Computed values

SrRuIrSi2 [I-4m2] by r2SCAN meta-GGA -> volume-normalized absorption cross section of a small nanosphere in water (400–700 nm) 17 μm²/μm³, volume-normalized absorption cross section of a small nanosphere in water (700–1350 nm) 7.8 μm²/μm³
LaHgSi [Cmcm] by r2SCAN meta-GGA -> volume-normalized absorption cross section of a small nanosphere in water (400–700 nm) 19 μm²/μm³, volume-normalized absorption cross section of a small nanosphere in water (700–1350 nm) 4.4 μm²/μm³
Y4RuPt3 [P4/mmm] by r2SCAN meta-GGA -> volume-normalized absorption cross section of a small nanosphere in water (400–700 nm) 26 μm²/μm³, volume-normalized absorption cross section of a small nanosphere in water (700–1350 nm) 5.3 μm²/μm³
Sc4Ir2Au [R-3m] by r2SCAN meta-GGA -> volume-normalized absorption cross section of a small nanosphere in water (400–700 nm) 17 μm²/μm³, volume-normalized absorption cross section of a small nanosphere in water (700–1350 nm) 5.8 μm²/μm³
Ru2GaGe [P4/mmm] by r2SCAN meta-GGA -> volume-normalized absorption cross section of a small nanosphere in water (400–700 nm) 13 μm²/μm³, volume-normalized absorption cross section of a small nanosphere in water (700–1350 nm) 12 μm²/μm³
LaAg7Ga5 [Imm2] by r2SCAN meta-GGA -> volume-normalized absorption cross section of a small nanosphere in water (400–700 nm) 15 μm²/μm³, volume-normalized absorption cross section of a small nanosphere in water (700–1350 nm) 3.0 μm²/μm³
TaCuAu2 [P4mm] by r2SCAN meta-GGA -> volume-normalized absorption cross section of a small nanosphere in water (400–700 nm) 19 μm²/μm³, volume-normalized absorption cross section of a small nanosphere in water (700–1350 nm) 4.4 μm²/μm³
Ta2NbRh3 [P4/mmm] by r2SCAN meta-GGA -> volume-normalized absorption cross section of a small nanosphere in water (400–700 nm) 10 μm²/μm³, volume-normalized absorption cross section of a small nanosphere in water (700–1350 nm) 5.8 μm²/μm³
Zr6SnN [R-3] by r2SCAN meta-GGA -> volume-normalized absorption cross section of a small nanosphere in water (400–700 nm) 14 μm²/μm³, volume-normalized absorption cross section of a small nanosphere in water (700–1350 nm) 4.8 μm²/μm³
Y5Ag4Ga [P4/mmm] by r2SCAN meta-GGA -> volume-normalized absorption cross section of a small nanosphere in water (400–700 nm) 26 μm²/μm³, volume-normalized absorption cross section of a small nanosphere in water (700–1350 nm) 7.6 μm²/μm³
Ca2Mg3Ir [P63/mmc] by r2SCAN meta-GGA -> volume-normalized absorption cross section of a small nanosphere in water (400–700 nm) 22 μm²/μm³, volume-normalized absorption cross section of a small nanosphere in water (700–1350 nm) 5.0 μm²/μm³
Ba3Sb2O7 [I4/mmm] by r2SCAN meta-GGA -> volume-normalized absorption cross section of a small nanosphere in water (400–700 nm) 1.1 μm²/μm³, volume-normalized absorption cross section of a small nanosphere in water (700–1350 nm) 33 μm²/μm³
Ca2Pt3ZnGa4 [P-4m2] by r2SCAN meta-GGA -> volume-normalized absorption cross section of a small nanosphere in water (400–700 nm) 28 μm²/μm³, volume-normalized absorption cross section of a small nanosphere in water (700–1350 nm) 3.9 μm²/μm³
AgCu2TeS [P21/m] by r2SCAN meta-GGA -> volume-normalized absorption cross section of a small nanosphere in water (400–700 nm) 8.5 μm²/μm³, volume-normalized absorption cross section of a small nanosphere in water (700–1350 nm) 20 μm²/μm³
SrTiRhP2 [I-4m2] by r2SCAN meta-GGA -> volume-normalized absorption cross section of a small nanosphere in water (400–700 nm) 15 μm²/μm³, volume-normalized absorption cross section of a small nanosphere in water (700–1350 nm) 7.8 μm²/μm³
AuGeTe [Pmn21] by r²SCAN+rVV10 -> volume-normalized absorption cross section of a small nanosphere in water (400–700 nm) 12 μm²/μm³, volume-normalized absorption cross section of a small nanosphere in water (700–1350 nm) 4.8 μm²/μm³
Ba2Au3Zn6 [P-62m] by r2SCAN meta-GGA -> volume-normalized absorption cross section of a small nanosphere in water (400–700 nm) 20 μm²/μm³, volume-normalized absorption cross section of a small nanosphere in water (700–1350 nm) 4.6 μm²/μm³
NiPtO2 [R-3m] by r²SCAN+U -> volume-normalized absorption cross section of a small nanosphere in water (400–700 nm) 32 μm²/μm³, volume-normalized absorption cross section of a small nanosphere in water (700–1350 nm) 11 μm²/μm³
LaIn2Bi2 [Cmcm] by r²SCAN+rVV10 -> volume-normalized absorption cross section of a small nanosphere in water (400–700 nm) 12 μm²/μm³, volume-normalized absorption cross section of a small nanosphere in water (700–1350 nm) 2.9 μm²/μm³
CaPt12B6 [R-3m] by r2SCAN meta-GGA -> volume-normalized absorption cross section of a small nanosphere in water (400–700 nm) 17 μm²/μm³, volume-normalized absorption cross section of a small nanosphere in water (700–1350 nm) 5.8 μm²/μm³
Cu5S4 [I-42m] by r2SCAN meta-GGA -> volume-normalized absorption cross section of a small nanosphere in water (400–700 nm) 31 μm²/μm³, volume-normalized absorption cross section of a small nanosphere in water (700–1350 nm) 22 μm²/μm³
Ca2ZnAl [Amm2] by r2SCAN meta-GGA -> volume-normalized absorption cross section of a small nanosphere in water (400–700 nm) 34 μm²/μm³, volume-normalized absorption cross section of a small nanosphere in water (700–1350 nm) 5.0 μm²/μm³
ScMgInSn [Pmmm] by r2SCAN meta-GGA -> volume-normalized absorption cross section of a small nanosphere in water (400–700 nm) 16 μm²/μm³, volume-normalized absorption cross section of a small nanosphere in water (700–1350 nm) 4.7 μm²/μm³
Nb4MoRu3 [Pmmm] by r2SCAN meta-GGA -> volume-normalized absorption cross section of a small nanosphere in water (400–700 nm) 7.7 μm²/μm³, volume-normalized absorption cross section of a small nanosphere in water (700–1350 nm) 3.7 μm²/μm³